Calculated properties

Task: estimate the optB88-vdW//rev-vdW-DF2 result for H2 on Cp-precovered Rh(211) (2.2 Cp/nm²) (1.78 nm² cell) (remark: the same calculation in rev-vdW-DF2 missed its lab check on clean surfaces; the layer rearranges into a higher form than its reference, and a lower one may exist; it may split as it lands).
Answer: ΔE_ads (negative for stable adsorption) -0.16 eV

Q: What does PBE0-D3(BJ) give for gaseous AlMe2(OCH2CF3)?
A: The Al-L bond length (L bound through C) is 1.940 Å, the Al-L bond length (L bound through O) is 1.714 Å, the q_IAO of the central Al is 1.28 e and the Bader charge of the central Al atom is 2.36 e.

Q: What does r2SCAN+rVV10 give for a neutral Mg atom on In's site in InP(001) 2×2 surface under H coverage (one H on each dimer, 1.39 nm² cell) (remark: this method missed its lab check; a carrier lies partly on the slab's underside)?
A: The segregation energy from the tenth atomic layer to the second atomic layer (negative if favourable) is -0.27 eV, the segregation energy from the tenth atomic layer to the fourth atomic layer (negative if favourable) is -0.26 eV, the segregation energy from the tenth atomic layer to the sixth atomic layer (negative if favourable) is -0.04 eV and the segregation energy from the tenth atomic layer to the eighth atomic layer (negative if favourable) is -0.03 eV.

Task: estimate the rev-vdW-DF2 result for CH3CH2CH3 adsorbed on the Al/Sc-terminated Al3Sc(111) surface.
Answer: change in zero-point energy upon adsorption 0 eV, Bader net charge Q_ads -0.09 e, adsorption-induced work function change at a coverage of one adsorbate per 1.16 nm² -0.30 eV and highest adsorbate normal-mode frequency (harmonic approximation) 3002 cm-1

Task: estimate the harmonic transition-state theory on r2SCAN+rVV10//rev-vdW-DF2 result for SiBr3Cl(ads) → SiBr2Cl(ads) + Br(ads) on Si-terminated TaSi2(10-12) (remark: the same calculation in rev-vdW-DF2 missed its lab check on barriers).
Answer: lg(k_fwd/s⁻¹) at 200 °C 8.2, lg(k_fwd/s⁻¹) at 300 °C 9.0, lg(k_fwd/s⁻¹) at 400 °C 9.5, log10 kb (s⁻¹ per site, unit coverages) at 300 °C -2.8 and log10 γ at 300 °C, γ = reaction probability per gas-surface collision -3.9

Q: What does HSE06 ΔSCF on r2SCAN+rVV10 geometries give for a surface Al atom (bonded to 4 O, and to N of the adsorbate; 1.7 Å below the adsorbate-free surface's top heavy atom) beside intact adsorbed Al(NMe2)3 on am-Al2O3 with a surface OH concentration of 7.2 per nm² (coverage 0.90 per nm²) (remark: its lab check passed, but had no case like this; one small patch, and a learned potential made the glass; the surface is metastable, as it has a lower form; at best metastable, as a reacted form is lower; a bond of the surface opens)?
A: The Al 2p3/2 binding energy shift relative to the substrate peak is 0.25 eV.

Q: What does LAK with a full core hole on r2SCAN geometries give for an O atom (neighbours Ga at 1.81 Å (which has 4 O), In at 2.04 Å (5 O), In at 2.17 Å (6 O)) in amorphous In-Ga-Zn oxide (In:Ga:Zn = 1:1:2) (defect-free, quenched sample 4, rearranged to a lower form, 1 eV broadening, energy scale calibrated to ZnO's measured peak) (remark: not checked against measurements; a learned potential made the glass)?
A: The cross section at the 1st of 3 maxima in the O K-edge NEXAFS spectrum is 0.89 Mb, the X-ray absorption cross-section σ at the 2nd of 3 O K-edge peaks is 0.76 Mb and the absolute height of the 3rd of 3 oxygen K-edge absorption peaks is 0.76 Mb.

Q: What does PBEsol + non-self-consistent spin-orbit coupling on rescaled r2SCAN geometries give for a free-standing [110] nanowire (d = 0.49 nm) of IrAl (Pm-3m) (6 atoms per repeat, as Al3Ir3, 300 K, current along the wire) (remark: not checked against measurements; functionals differ widely on its moments; its moments gain little, and may vanish with more k-points; very sensitive to the Fermi level)?
A: The G_ball is 1.41 G₀, the Sharvin conductance per unit area is 0.575 ×10¹⁵ S/m², the ballistic conductance per unit area relative to bulk is 1.87 and the conductivity relative to bulk at the same constant relaxation time is 0.927.

Q: What does r2SCAN-D4//PBE0-D3(BJ) give for the gas-phase reaction Si(NMe2)3(O2CH) → SiH(NMe2)3 + CO2 (remark: not checked against measurements)?
A: The reaction enthalpy ΔHr at T = 298 K is 87.7 kJ/mol.

Q: What does harmonic transition-state theory on r2SCAN+rVV10//rev-vdW-DF2 give for the reaction TiCpCl3* + SiH3* → TiCpCl2* + SiH3Cl* on Si-terminated C54-TiSi2(111) (remark: the same calculation in rev-vdW-DF2 missed its lab check on barriers; a pose with a barely broken bond is lower; only an estimate, as no saddle converged)?
A: The log10 kb (s⁻¹ per site, unit coverages) at 300 °C is 8.2.

Q: What does ωB97M-V//PBE0-D3(BJ) give for the gas-phase reaction Sc(MeCp)3 → Sc(cyclo[C(CH2)CHCHCHCH])(MeCp) + MeCpH (MeCpH: 1-methylcyclopentadiene) (remark: not checked against measurements)?
A: The reaction enthalpy ΔrH at T = 298 K is 202.5 kJ/mol.

Task: estimate the DD-RSH-CAM result for lead incorporated on the yttrium sublattice (Pb_{Y}) in cubic Y2O3 (on the 8a site with 6 O neighbours at a mean 2.28 Å).
Answer: d_min(Pb–O), q = +1 2.18 Å, Pb dopant offset from the lattice site at q = +1 0.00 Å, d_min(Pb–O), q = -1 2.50 Å, Pb dopant offset from the lattice site at q = -1 0.00 Å, d_min(Pb–O), q = -2 2.50 Å and Pb dopant offset from the lattice site at q = -2 0.33 Å

Q: What does r²SCAN give for an O atom (bonded to 1 In and 2 Ga; 3.34 Å from the defect) at interstitial H (charge -1; as a hydroxyl; nearest metals Ga at 2.3 Å, Ga at 2.3 Å, Zn at 2.4 Å, Zn at 2.5 Å and In at 3.2 Å) in InGaZnO4 quenched into the amorphous state at 270 K ps⁻¹ (remark: such values missed their lab check; a learned potential made the glass; metals trap two of the electrons, and in HSE06 such forms are almost never as stable as charge +1; includes a lasting rearrangement of the glass)?
A: The ¹⁷O quadrupolar coupling constant C_Q is 5.40 MHz and the asymmetry parameter of the nuclear quadrupole interaction is 0.30.

Task: estimate the r2SCAN+rVV10 result for adsorbed HCHO on the hydroxylated (-111) surface of monoclinic HfO2, with 2.3 terminal and 2.3 bridging OH groups per nm² (coverage 0.76 per nm², intact) (remark: a bond of the surface opens).
Answer: sum of the net atomic Bader charges over the adsorbate -0.14 e and ΔE_vac on adsorption 0.06 eV

Q: What does r2SCAN+rVV10 give for Hf0.5Zr0.5O2:Ga (6.25 cat%) in the monoclinic P21/c phase with compensating V_O on 1.56% of sites (clamped to the polar phase's (001) plane at +3% biaxial strain, in its own lowest orientation, one quasi-random Hf15Zr15Ga2O63 cell) (remark: not checked against measurements)?
A: The direction-averaged clamped-strain static permittivity is 18.7, the εzz(0) at fixed strain, z along the film normal, long and twofold axes perpendicular to z is 20.4, the mean high-frequency relative permittivity is 4.65, the smallest principal value of εr^S (static) is 16.0, the intermediate principal clamped static permittivity ε^S is 19.3 and the maximum principal static dielectric constant, strain-clamped is 20.8.

Task: estimate the r²SCAN result for sulfur on Al sites in the Al3Sc(111) / Ta-terminated WC-type TaN(0001) coincidence interface (one solute atom per 0.87 nm², matched at 1:4 surface cells, rotated by 0°, TaN strained by -1.6% and -1.6%) (remark: not checked against measurements; an idealized interface, with no sites tried inside the TaN; the host has moments that may be an artifact; the conductor would break within itself first).
Answer: fracture-surface segregation energy of a substitutional solute relative to bulk Al3Sc, solute on the Al3Sc side (negative if bound) -1.91 eV

Task: estimate the HSE result for Ta2N (P-3m1) (r2SCAN structure).
Answer: Sharvin conductance per unit area through the (0001) plane 0.908 ×10¹⁵ S/m², Sharvin conductance per unit area through the (10-10) plane 0.676 ×10¹⁵ S/m², Sharvin conductance per unit area through the (11-20) plane 0.680 ×10¹⁵ S/m² and Sharvin conductance per unit area through the (10-11) plane 0.733 ×10¹⁵ S/m²

Task: estimate the ωB97M-V/SMD//B3LYP-D4 result for Si(GeH3)(SiH3)2-H + HF2⁻ (aqueous Si-H cleavage, SiGe cluster model) (3 further explicit waters, etchant at 1 mol/L, direct path with no adduct) (remark: this method missed its lab check; the change with temperature is unreliable).
Answer: activation free energy at 80 °C (largest rise from the reactants or any earlier minimum) 82.6 kJ/mol and log10 of the pseudo-first-order Eyring rate constant per bond in s⁻¹ at 80 °C and 1 mol/L etchant 0.6

Task: estimate the B2GP-PLYP-D3(BJ)//ωB97X-D3(BJ) result for the gas-phase dissociative ionization e⁻ + ReS2 → ReS⁺ + S + 2 e⁻ (remark: not checked against measurements; spin-contaminated).
Answer: 0 K thermochemical limit for the reaction 13.40 eV

Q: What does rev-vdW-DF2 give for atomic Si adlayer on Ir(211) (1.09 nm² cell)?
A: The work function of the adsorbate-covered surface at 0.9 per nm² is 5.48 eV, the q_Bader per adsorbate (average, 0.9 nm⁻²) is 0.80 e, the work function of the adsorbate-covered surface at 3.7 per nm² is 5.35 eV, the q_Bader per adsorbate (average, 3.7 nm⁻²) is 0.77 e, the work function of the adsorbate-covered surface at 5.5 per nm² is 5.21 eV and the q_Bader per adsorbate (average, 5.5 nm⁻²) is 0.77 e.

Task: estimate the r2SCAN+rVV10 result for one Al atom on free-standing monolayer 1H-MoSe2 with a vacancy of one Mo and three of its Se neighbours (cut from the upper face) (where it lands from below) (remark: this method missed its lab check).
Answer: h above the central plane of the sheet -1.13 Å

Task: estimate the r²SCAN result for silicon-doped HfO2, monoclinic P21/c polymorph, 6.25% cation-site doping (clamped to the polar phase's (001) plane at -2% biaxial strain, in its own lowest orientation, one quasi-random Hf30Si2O64 cell) (remark: not checked against measurements).
Answer: ΔE vs. polar Pca21 film -43.4 meV per formula unit

Q: What does HSE06 on r2SCAN geometries give for an O atom (neighbours Ga at 1.90 Å (which has 5 O), Ga at 2.01 Å (5 O), In at 2.17 Å (6 O), Ga at 2.19 Å (5 O); 2.4 Å from the defect) at an O vacancy (charge +2; the missing O was bonded to 1 In and 2 Ga; nearest metals In at 2.1 Å, Ga at 2.3 Å, Ga at 2.5 Å, Ga at 2.6 Å and Ga at 3.5 Å) in amorphous In-Ga-Zn oxide (In:Ga:Zn = 2:3:1) (remark: such values missed their lab check; a learned potential made the glass)?
A: The ¹⁷O quadrupolar coupling constant C_Q is 4.38 MHz and the asymmetry parameter of the nuclear quadrupole interaction is 0.22.

Q: What does PBEsol on rescaled r2SCAN geometries give for an unsupported (110) film with a thickness of 1.21 nm, made of NiAl (Pm-3m) (6 atomic layers, with 8.6 O atoms/nm² adsorbed in an ordered layer on the top face) (remark: this method missed its lab check on elements' work functions)?
A: The average work function of the top and bottom surfaces is 5.23 eV.

Q: What does r²SCAN give for an O atom (bonded to 1 In and 3 Zn; to 4 Zn without the defect; 3.83 Å from the defect) at an O vacancy holding two H (charge +2; as one H on metal and a hydroxyl; the missing O was bonded to 1 Ga and 3 Zn; nearest metals Ga at 1.8 Å, Zn at 2.1 Å, Zn at 2.3 Å, Zn at 2.8 Å and Zn at 3.3 Å) in amorphous In-Ga-Zn oxide (In:Ga:Zn = 1:3:6) (remark: not checked against measurements; a learned potential made the glass; the structure isn't a minimum in HSE06; without the cell's charged background, about 0.2 eV higher per unit of positive charge; with the core hole its sign may differ)?
A: The initial-state O 1s core-level binding energy shift relative to the O average in the defect-free film is -0.05 eV and the initial-state chemical shift of the O 1s XPS binding energy from the same atom's defect-free value is -0.01 eV.

Task: estimate the rev-vdW-DF2 on r2SCAN+rVV10 geometries result for one N2 molecule in low-k organosilicate glass (SiCOH) with a 1:3 CH3:Si ratio (Si30C10O55H30 supercell) (at one cell's bottleneck, centred 2.17 Å from the nearest atom of the undisturbed glass, closest contact N to H 2.44 Å) (remark: not checked against measurements; the glass is a bond-switching model; what the saddle joins is unconfirmed; the barrier is only a lower bound for its path).
Answer: activation energy for permeation, from the gas phase to the top of the easiest path through the glass 0.49 eV and diffusion barrier (highest point on the lowest-barrier path through the glass, relative to the lowest-energy site) 0.77 eV

Q: What does DD-PBE0 give for nitrogen incorporated in place of oxygen in an amorphous oxide of In, Ga and Zn in the atomic ratio 5:1:6 (at an O site originally bonded to Zn at 2.02 Å, In at 2.14 Å, Zn at 2.24 Å, In at 2.36 Å) (remark: a learned potential made the glass; not checked against measurements, and a related check on crystals missed; one site in one model)?
A: The ΔE for filling V_O with ½N2 (q = 0 → -1, EF = E_CBM, negative if favorable) is 1.00 eV and the ΔE for filling V_O with ½N2 (q = +2 → -1, EF = E_CBM, negative if favorable) is 0.54 eV.

Task: estimate the GGA-PBEsol result for the band of the antisymmetric N-C stretch of CH3 bonded to N (mixed with the rock of CH3 bonded to N; skeletal bend at HfH bonded to five C, N and O; one mode per cell) at the reacting site after the step O-Hf(C5H5)(NMe2)2* → O-HfH(C5H5)(NMe2)* + MeN=CH2 (earlier: HfCp(NMe2)3 binds at O-H and loses NMe2 as HNMe2) on α-cristobalite SiO2(101) with 4.9 single silanols per nm² (1.6 nm² cell) (remark: not checked against measurements; the product may have lower forms).
Answer: infrared intensity per cell for polarization perpendicular to the surface 16 km/mol

Task: estimate the r²SCAN result for tetragonal P42/nmc HfO2 with Ce substituting 6.25% of the cations (clamped to the polar phase's (111) plane at -3% biaxial strain, in its own lowest orientation, one quasi-random Hf30Ce2O64 cell) (remark: the same calculation in r2SCAN+rVV10 missed its lab check; the tetragonal cell is distorted, and is tetragonal only on average).
Answer: direction-averaged clamped-strain static permittivity 20.6, zero-frequency out-of-plane permittivity, strain-clamped, with the fourfold axis roughly 55° from the film normal 16.9, smallest principal value of εr^S (static) 16.1, intermediate principal clamped static permittivity ε^S 19.2 and maximum principal static dielectric constant, strain-clamped 26.5

Q: What does HSE give for the aluminum–hydrogen complex (Al_{Ti}–H_{i}) in anatase TiO2 (I41/amd) (in its lowest form at each charge) (remark: not checked against measurements)?
A: The change in defect formation energy at -1.5% volumetric strain under hydrostatic deformation, charge state 0 is -32 meV, the change in defect formation energy at +1.5% volumetric strain under hydrostatic deformation, charge state 0 is 25 meV, the formation energy at -2% (001) biaxial strain relative to the unstrained crystal, q = 0 is -2 meV, the formation energy at +2% (001) biaxial strain relative to the unstrained crystal, q = 0 is -41 meV, the change in defect formation energy at -1% strain under uniaxial stress along [100] for charge state 0, most favorable orientation is -4 meV and the change in defect formation energy at +1% strain under uniaxial stress along [100] for charge state 0, most favorable orientation is -12 meV.

Task: estimate the ωB97M-V//ωB97X-D3(BJ) result for gaseous TiCl3(OtBu) (name: (tert-butoxo)trichlorotitanium).
Answer: E(anion, optimized) − E(anion, neutral geometry) -0.73 eV

Task: estimate the ωB97M-V//ωB97X-D3(BJ) result for gaseous InH2(OiPr) (name: dihydrido(isopropoxo)indium).
Answer: O 2p character of the orbital vacated on vertical ionization 70 %, C 2p character of the orbital vacated on vertical ionization 18 %, In 5p character of the orbital vacated on vertical ionization 5 % and root-mean-square orbital radius r_rms of the electron removed by vertical ionization 1.4 Å